First-principles data

Within transition-state theory on r2SCAN+rVV10, the reaction [C2H6N]* + Ru(chd)(CO)3 → [C2H6N]Ru(chd)(CO)2* + CO (Ru(chd)(CO)3 = tricarbonyl(1,3-cyclohexadiene)ruthenium) at a full inhibitor layer of bis(dimethylamino)dimethylsilane (bound by SiMe2(NMe2)2 → SiC4H12N* + C2H6N*; 1.1 per nm²), less one molecule per cell, on clean TiN(100) surface (supercell area 1.78 nm², p$_{gas}$ = 10 Pa) (remark: not checked against measurements; from a constrained structure, not a true saddle; with estimated vibrations) is found to have a log10 of the prefactor of the reaction from the adsorbed state in s⁻¹ (250 °C) of 13.1 and a log10 of the rate constant of the reaction from the adsorbed state in s⁻¹ (250 °C) of -7.7.

A C atom (in C5H9O2; bonded to 4 C) of reacted tBuCOOH (split into C5H9O2 (on Hf) and H (on O)) on hydroxylated ($\bar{1}$11) surface of monoclinic HfO$_{2}$ with 2.3 terminal and 2.3 bridging OH groups per nm² (surface concentration Γ = 0.76 nm⁻²) was studied in HSE06 ΔSCF on r2SCAN+rVV10 geometries (remark: its lab check passed, but had no case like this; other products may be lower), where its core-level C 1s binding energy (from the vacuum level of the adsorbate-free surface, calibrated to one measured line) equals 290.71 eV.

the reaction Ru(CH2CHCHCH2)(PhEt)* + O* → Ru(CH2CHCHCH)(PhEt)* + OH* on Ru(10-11) (PhEt: ethylbenzene) was studied in rev-vdW-DF2, where its C-H distance in the transition state (breaking bond) equals 1.46 Å, its H-O distance in the transition state (forming bond) equals 1.28 Å, its magnitude of the transition state's imaginary frequency (rigid slab) equals 1596 cm-1, its net Bader charge on the adsorbate in the transition state equals -1.33 e and its zero-point correction to the forward barrier equals -0.13 eV.

an isolated neutral S–Sc atom pair (lowest state found, referenced to the free atoms) was studied in scalar-relativistic ωB97M-V (remark: not checked against measurements), where its interaction energy (0.45 Å apart) equals 1019.0 eV, its interaction energy (0.5 Å apart) equals 766.3 eV, its interaction energy (0.6 Å apart) equals 464.2 eV, its interaction energy (0.7 Å apart) equals 301.1 eV, its interaction energy (0.8 Å apart) equals 194.0 eV and its interaction energy (0.9 Å apart) equals 121.2 eV.

Within r2SCAN+rVV10//rev-vdW-DF2, cyclo[CH2CHCHCHCHCH] adsorbed on Mo(111) (remark: the same calculation in rev-vdW-DF2 missed its lab check) is found to have a formation energy (against CH4(g) and H2(g)) of 5.05 eV.

Within LC-ωPBE-D3(BJ)/SMD//B3LYP-D4 with no outer waters, the aqueous conversion of [In(NH3)(OH)(H2O)4]²⁺ (octahedral, singlet) to [In(NH3)(OH)(H2O)3]²⁺ (trigonal bipyramidal, singlet) (balanced by liquid water) (remark: not checked against measurements) is found to have a standard Gibbs energy change at 25 °C of 17.8 kJ/mol.

Hf-doped rutile TiO$_{2}$ (1 Hf replacing Ti in 8 formula units) (epitaxial (001) film, misfit strain +2%, P1 symmetry, a ≤ b in the ideal rutile setting) was studied in DFT-PBEsol (remark: not checked against measurements; functionals disagree on how polar it is; the cell is polar, so this may be a frozen ferroelectric's response; undoped rutile TiO2 comes out much too soft; includes local shifts around the defects), where its ionic polarization from formal charges equals 7.2 μC/cm².

The etch step (*Ge)(*Si)SiF2 + HF(g) → (*Ge)SiF3 + *SiH (HF breaking the Si-Si back bond; once the site has reacted with 1 F2; Ge in place of one of the site's Si neighbours) on Si(100)-(2×1), with one F on each dimer atom (1.18 nm² cell) was studied in HSE06-D3(BJ)//r2SCAN+rVV10 with a ωB97M-V cluster correction (remark: not checked against measurements), where its adsorption energy before reaction (negative if bound) equals -0.30 eV and its reaction energy (from the separated reactants to the product) equals -1.30 eV.